Computed values

r2SCAN meta-GGA run on monoclinic Ta₂NbCN₂ (space group Pm) (remark: doubtful: it includes the strain energy of another functional's geometry) finished: energy of formation = -1.0 eV per atom
MACE-MPA-0 (machine-learned potential) run on monoclinic ruthenium palladium nickel silicide Ru₆PdNiSi₄ (space group Pm) finished: energy of formation = -0.4 eV per atom